r2SCAN meta-GGA run on Ac3NpP2N8 (P-3m1) finished: elastic constant (C11) = 213 GPa, elastic constant (C12) = 139 GPa, elastic constant (C13) = 82.7 GPa, elastic constant (C33) = 344 GPa, elastic constant (C44) = 38.5 GPa, elastic constant (C14) = 23.8 GPa